Calculated properties

CuPd(110) on O-ended PtCoO2(01−11) (delafossite structure) was studied in r²SCAN+rVV10, where its reversible work per unit area to separate the interface into two free surfaces equals 2.35 J m⁻², its metal–substrate work of adhesion W_a (not exceeding 2σ_metal) equals 2.35 J m⁻², its wetting angle equals 78 ° and its separation between the metal and substrate slabs equals 1.43 Å.

a-HfSiO4 covered by Sr was studied in r²SCAN (remark: a learned potential made the glass), where its work function Φ of the detached electrode equals 2.569 eV.

Within r²SCAN+rVV10, the CaIn2P2(10-10)/InP(110) interface is found to have a work per unit area to separate the interface into two free surfaces of 0.82 J m⁻², a shortest nearest-neighbour distance across the interface of 2.54 Å and an interfacial dipole shift of -1.03 eV.

the HfN(100)/ScVO4(110) interface was studied in r²SCAN+rVV10 (remark: this method failed a lab check: work of separation), where its work per unit area to separate the interface into two free surfaces equals 2.40 J m⁻².

Within r²SCAN+rVV10, the CuAl(001)/ErAs(100) interface is found to have a work per unit area to separate the interface into two free surfaces of 1.70 J m⁻², a shortest nearest-neighbour distance across the interface of 2.51 Å and a contact potential difference of 0.41 eV.

Mo(110) on Ti-ended CaTiO3(010) (orthorhombic perovskite structure) was studied in r²SCAN+rVV10 with HSE06 band edges, where its electron injection barrier equals 0.44 eV.

Sn(100) on MoO2(100) (tugarinovite structure) was studied in r²SCAN+rVV10, where its reversible work per unit area to separate the interface into two free surfaces equals 0.84 J m⁻², its metal–substrate work of adhesion W_a (not exceeding 2σ_metal) equals 0.84 J m⁻², its wetting angle equals 65 ° and its separation between the metal and substrate slabs equals 2.10 Å.

Within r²SCAN with HSE06 band edges, HfSi2 on Si(111), with interfacial In (remark: this method failed its lab check) is found to have an electron injection barrier of 0.48 eV and a hole injection barrier of 0.64 eV.

Within r²SCAN+rVV10 with HSE06 band edges, a MoSi2(110) contact to BaMg2As2(0001) (remark: this method failed a lab check: a barrier's change between two metals on one substrate) is found to have an electron injection barrier of 0.28 eV and a hole injection barrier of 1.29 eV.

the AlAs1−xPx (x = 0.8125)–AlP heterointerface, (001) orientation, at the in-plane lattice constant of GaP was studied in HSE06 + SOC, where its electron barrier from AlAs0.1875P0.8125 into AlP equals -0.002 eV, its hole barrier from AlAs0.1875P0.8125 into AlP equals 0.177 eV, its calculated band gap of AlAs0.1875P0.8125 equals 2.029 eV and its calculated band gap of AlP equals 2.204 eV.

Within r²SCAN, a-HfO2 covered by Mg3Al (remark: a learned potential made the glass; this method failed a lab check: effective work function on HfO₂) is found to have a WF_eff of 3.313 eV.

P42/mnm TaO2(100) on Cm AlGa3N4(010) [wurtzite (11-20)] was studied in r²SCAN+rVV10 (remark: this method failed a lab check: work of separation), where its work per unit area to separate the interface into two free surfaces equals 2.61 J m⁻².

Within r²SCAN+rVV10 with HSE06 band edges, Pnna SnWO4(010) on R-3 MgTiO3(01-12) is found to have a hole barrier from SnWO4 into MgTiO3 of 2.59 eV and an electron barrier from MgTiO3 into SnWO4 of -0.90 eV.

Within HSE, Ga in place of Si at the interface of C49-TiSi2(131) on Si(111) (1.3×10¹⁴ per cm²) (remark: an idealized interface; the same calculation in r2SCAN failed its lab check) is found to have a solute segregation energy ΔE_seg referenced to a bulk-like site in Si of -1.06 eV, a ΔE_seg from C49-TiSi2 of -0.16 eV, a transfer energy of the impurity from bulk Si to bulk C49-TiSi2 of -0.90 eV and a ΔΦ_Bn (doped − undoped) of -0.03 eV.

Within r²SCAN with hybrid band edges, the a-Nb0.8Sn0.2O2.4/GaN interface (remark: a learned potential made the glass) is found to have a hole barrier from GaN into Nb0.8Sn0.2O2.4 of 1.47 eV.

Within r²SCAN+rVV10, I4/mmm Cs2HgO2(110) on F-43m ZnSe(110) is found to have a work per unit area to separate the interface into two free surfaces of 0.48 J m⁻², a shortest nearest-neighbour distance across the interface of 1.96 Å and an interfacial dipole shift of -2.47 eV.